First-principles data

We ran DFT-r2SCAN on an In atom (bonded to 5 O; 4.00 Å from the defect) at interstitial H (charge -1; as a hydroxyl; nearest metals Zn at 2.4 Å, In at 2.6 Å, In at 2.6 Å, In at 2.9 Å and Zn at 3.2 Å) in reduced-density amorphous InGaZnO$_{4}$ (ρ = 4.75 g cm⁻³) (remark: not checked against measurements; a learned potential made the glass; it may ionize in a larger cell; metals trap two of the electrons, and in HSE06 such forms are almost never as stable as charge +1; without the cell's charged background, about 0.2 eV higher per unit of positive charge; with the core hole its sign may differ) and found that its initial-state In 1s binding-energy shift (relative to its element's mean in the defect-free film) is -0.03 eV and its initial-state In 1s binding-energy shift (relative to the same atom without the defect) is 0.13 eV.